formula; symmetry; functional; remark; ΔE_mix vs. I4/mmm Ti2V2Mn and I4/mmm Ti2Ta2Mn [meV per atom]
Mn2TaTi4V3; Amm2; r²SCAN; doubtful: the cell and its end members may not have kept one structure; 32.18